Simulation summary

At the ωB97M-V/SMD//B3LYP-D4 level, the third transition state in the aqueous cleavage of the Zn-O bond of Zn(OH)(H2O)2-OZn(OH)(H2O)2 (a cluster model of an oxide of In, Ga, Zn or Sn, such as IGZO or ITO) by oxalic acid (3 further explicit waters, etchant at 1 mol/L, a path on which the metal first binds the new group; at this point: Zn-O breaks) shows a Wiberg bond index of the Zn–O bond to the leaving group of 0.04, a q_IAO(central Zn) of 1.56 e and a leaving-oxygen IAO charge of -1.05 e.
At the ωB97M-V/SMD//B3LYP-D4 level, the second intermediate in the aqueous cleavage of the Zn-O bond of Zn(OH)(H2O)2-OZn(OH)(H2O)2 (a cluster model of an oxide of In, Ga, Zn or Sn, such as IGZO or ITO) by H2PO4⁻ (3 further explicit waters, etchant at 1 mol/L, a path on which the metal first binds the new group; at this point: with the bond whole and a new group other than water on the metal) shows a Wiberg bond index of the Zn–O bond to the leaving group of 0.16, a q_IAO(central Zn) of 1.56 e and a leaving-oxygen IAO charge of -1.15 e.
At the ωB97M-V/SMD//B3LYP-D4 level, the transition state in the aqueous cleavage of the Zn-O bond of Zn(OH)(H2O)2-OIn(OH)2(H2O) (a cluster model of an oxide of In, Ga, Zn or Sn, such as IGZO or ITO) by OH⁻ (3 further explicit waters, etchant at 1 mol/L, hydrolysis; at this point: Zn-O breaks) shows a Wiberg bond index of the Zn–O bond to the leaving group of 0.04, a q_IAO(central Zn) of 1.54 e and a leaving-oxygen IAO charge of -0.97 e.
At the ωB97M-V/SMD//B3LYP-D4 level, the first transition state in the aqueous cleavage of the Zn-O bond of Zn(OH)(H2O)2-OZn(OH)(H2O)2 (a cluster model of an oxide of In, Ga, Zn or Sn, such as IGZO or ITO) by NH3 (3 further explicit waters, etchant at 1 mol/L, a path on which the metal first binds the new group; at this point: Zn-N forms) shows a Wiberg bond index of the Zn–O bond to the leaving group of 0.18, a q_IAO(central Zn) of 1.54 e, a leaving-oxygen IAO charge of -1.10 e and a bond order (Wiberg) of the nascent Zn–N bond of 0.05.
According to ωB97M-V/SMD//B3LYP-D4, the first transition state in the aqueous cleavage of the Zn-O bond of Zn(OH)(H2O)2-OIn(OH)2(H2O) (a cluster model of an oxide of In, Ga, Zn or Sn, such as IGZO or ITO) by HF (3 further explicit waters, etchant at 1 mol/L, a path on which the metal first binds the new group; at this point: Zn-F forms) has a Wiberg bond index of the Zn–O bond to the leaving group of 0.17, a q_IAO(central Zn) of 1.57 e, a leaving-oxygen IAO charge of -1.03 e and a bond order (Wiberg) of the nascent Zn–F bond of 0.03.
According to ωB97M-V/SMD//B3LYP-D4, the first transition state in the aqueous cleavage of the Zn-O bond of Zn(OH)(H2O)2-OGa(OH)2(H2O) (a cluster model of an oxide of In, Ga, Zn or Sn, such as IGZO or ITO) by HF with H3O⁺ (3 further explicit waters, etchant at 1 mol/L, its parts already together, a path on which the metal first binds the new group; at this point: Zn-F forms) has a Wiberg bond index of the Zn–O bond to the leaving group of 0.17, a q_IAO(central Zn) of 1.58 e, a leaving-oxygen IAO charge of -0.97 e and a bond order (Wiberg) of the nascent Zn–F bond of 0.04.
According to ωB97M-V/SMD//B3LYP-D4, the second transition state in the aqueous cleavage of the Zn-O bond of Zn(OH)(H2O)2-OZn(OH)(H2O)2 (a cluster model of an oxide of In, Ga, Zn or Sn, such as IGZO or ITO) by H2SO4 (3 further explicit waters, etchant at 1 mol/L, its parts already together, a path on which the metal first binds the new group; at this point: Zn-O breaks and H transfer) has a Wiberg bond index of the Zn–O bond to the leaving group of 0.04, a q_IAO(central Zn) of 1.55 e and a leaving-oxygen IAO charge of -1.08 e.
According to ωB97M-V/SMD//B3LYP-D4, aqueous Zn(OH)(H2O)2-OIn(OH)2(H2O) (before any attack on the bond shown by the dash, its lowest tautomer has a proton moved) has a Wiberg bond index of the Zn–O bond to the leaving group of 0.16, a q_IAO(central Zn) of 1.56 e, a leaving-oxygen IAO charge of -1.03 e, an orbital energy of the HOMO of -10.295 eV and a lowest unoccupied MO energy (orbital may be spatially diffuse) of 0.027 eV.